[RPBE] F interstitial at the (011) twin boundary of C54-type TiSi2, A = 1.13 nm² per solute, unit cell set with c > b > a (remark: not checked against measurements): segregation energy at the most stable site, relative to an interstitial site in bulk TiSi2 (negative = favourable) = -1.12 eV